Simulation summary

* Ga2InSe2S (Cm, #8), isolated sheet, 2-layer: PBE+D3(BJ) me* 0.17 m_e
* SrBaNBr (R3m, #160), point defect O_N, 1 out of 7: MACE-MPA-0 (machine-learned potential) substitution energy E_sub -3.55 eV
* tetradymite-type Bi2SeTe2 (R-3m), sheet, 2 layers: r2SCAN+D3(BJ) ionization potential (IP) 5.37 eV
* ordered AlAs0.75P0.25 (Cm, #8): GFN1-xTB (tight binding) vL (polycrystal) 5.555 km/s, transverse acoustic velocity vT in polycrystalline form 2.940 km/s, θD^el 351.7 K
* PtPdSi2 (Pmn21), (100) surface, 7.1 Å film: AM05 (remark: doubtful: it includes the strain energy of another functional's geometry) specific surface energy 1.64 J/m2
* Hf3Sr2BaO9 (P4/mmm, #123), neutral point defect V_Sr, 30-atom supercell, referenced to the pure elements: PET-OMat-S (machine-learned potential) ΔEf 8.03 eV
* AgInTe2 (I-42d), (110) surface, 4.5 Å film: WC CBM depth below vacuum 3.84 eV
* calcium diantimonide (P21/m, #11): PBE+D3(BJ) DOS within ~0.2 eV of EF 0.340 states/eV per atom